Q: What does PBEsol give for interstitial O at the asymmetric 35.4° grain boundary (1 -4 1)/(-11 -4 5) (Σ27) in fcc Cu (site ranked 48 of 91 from the most stable by a learned potential, 1.23 solute atoms per nm²) (remark: not checked against measurements)?
A: The segregation energy E_seg, referenced to the lowest-energy site in bulk Cu (negative means segregation is favorable) is -0.79 eV.